Calculated properties

sodium lithium selenide NaLi₂Se₉ in #44 by r2SCAN meta-GGA → cell volume per atom 25 Å³/atom
Li2NbAsO6 in R-3 by r2SCAN+D3(BJ)-ATM → formation energy from the elements -2.2 eV atom⁻¹